DFT results

With r2SCAN meta-GGA, we obtain for a (11-2) slab of La₁₁O₂₆V₄ (space group P-1) (top layer O (out of 6 O), then 5 O (out of 6 O) and 2 O) a tensile surface stress averaged over directions of 1.3 N/m.
With r2SCAN meta-GGA, we obtain for a (10-10) slab of BSi₃Ti₅ (space group P6₃/mcm) (top layer Si, then Ti) a tensile surface stress averaged over directions of 2.6 N/m.
Calculations on a (111) slab of L12 HfRh₃ (top layer HfRh₃, then HfRh₃) with r2SCAN meta-GGA yield a tensile surface stress averaged over directions of 1.7 N/m.
With r2SCAN meta-GGA, we obtain for the (0001) surface of geikielite (MgTiO3) (space group R-3) (ending in Mg over 3 O) a tensile surface stress averaged over directions of -2.5 N/m.
With r2SCAN meta-GGA, we obtain for a (112) slab of tetragonal Heusler FeRh₂Sn (top layer FeRh2Sn, then FeRh2Sn) a tensile surface stress averaged over directions of 3.1 N/m.
Calculations on a (100) slab of AuInTi (space group F-43m) (top layer a half layer of Au, then TiIn) with r2SCAN meta-GGA yield a tensile surface stress averaged over directions of 1.5 N/m.
Calculations on the (110) surface of Ag3SbO4 (space group P4122) (ending in AgO over SbO2) with r2SCAN meta-GGA yield a tensile surface stress averaged over directions of 0.1 N/m.
With r2SCAN meta-GGA, we obtain for a (001) slab of CaGa₂Ni (space group Cmcm) (top layer Ga, then CaNi) a tensile surface stress averaged over directions of 0.3 N/m.
With r2SCAN meta-GGA, we obtain for a (10-1) slab of C₂OZr₃ (space group C2/m) (top layer C2OZr3, then C2OZr3) a tensile surface stress averaged over directions of 2.7 N/m.
With r2SCAN+rVV10, we obtain for a (100) slab of SbSc₂Te (space group P4/mmm) (top layer a half layer of ScSb, then ScTe) a tensile surface stress averaged over directions of 0.9 N/m.
Calculations on a (0001) slab of Co₇Y₂ (space group R-3m) (top layer a half layer of Co, then Y) with r2SCAN meta-GGA yield a tensile surface stress averaged over directions of 4.2 N/m.
With r2SCAN meta-GGA, we obtain for a (0001) slab of praseodymium oxyselenide (space group P-3m1) (top layer O, then Pr) (remark: 4f levels left out) a tensile surface stress averaged over directions of 3.6 N/m.
Calculations on the (110) surface of CdPo (space group F-43m) (ending in CdPo over CdPo) with r2SCAN+rVV10 yield a tensile surface stress averaged over directions of 0.4 N/m.
With r2SCAN meta-GGA, we obtain for a (0001) slab of In₂Ni₃S₂ (space group R-3m) (top layer a half layer of In, then S) a tensile surface stress averaged over directions of 1.1 N/m.
Calculations on the (110) surface of B2 YCd (space group Pm-3m) (ending in YCd over YCd) with r2SCAN meta-GGA yield a tensile surface stress averaged over directions of 1.0 N/m.
With r2SCAN meta-GGA, we obtain for the (100) surface of Ti2CrPt (space group P4/mmm) (ending in half a plane of Ti over CrPt) a tensile surface stress averaged over directions of 2.5 N/m.
With r2SCAN meta-GGA, we obtain for a (100) slab of CsF₇Sb₂ (space group C2/c) (top layer a half layer of Cs, then F) a tensile surface stress averaged over directions of -0.2 N/m.
Calculations on a (0001) slab of Se₂TlTm (space group R-3m) (top layer a half layer of Tl, then Se) with r2SCAN+rVV10 (remark: 4f levels left out) yield a tensile surface stress averaged over directions of 0.3 N/m.
Calculations on a (103) slab of Ag₂Ca₃Zn (space group P4/mmm) (top layer Ag2Ca3Zn, then Ag2Ca3Zn) with r2SCAN meta-GGA yield a tensile surface stress averaged over directions of 0.2 N/m.
Calculations on the (100) surface of ZrTi2Al4 (space group I4/mmm) (ending in 2 Al over ZrTi2) with r2SCAN meta-GGA yield a tensile surface stress averaged over directions of 2.6 N/m.
With r2SCAN meta-GGA, we obtain for a (111) slab of CaCuGeSi₂Sr (space group Fmmm) (top layer CuSi, then SrCa) a tensile surface stress averaged over directions of 0.1 N/m.
Calculations on a (110) slab of Ge₂RuSc (space group Pbam) (top layer 2 Ge, then 2 Sc and ScRu₂Ge₄) with r2SCAN meta-GGA yield a tensile surface stress averaged over directions of 2.3 N/m.
Calculations on a (101) slab of Rb₂Se₅ (space group P2₁2₁2₁) (top layer Se, then Se, Se and RbSe) with r2SCAN+rVV10 yield a tensile surface stress averaged over directions of 0.4 N/m.
Calculations on a (100) slab of CaPtSi (space group P2₁/c) (top layer Ca, then Si) with r2SCAN meta-GGA yield a tensile surface stress averaged over directions of 0.7 N/m.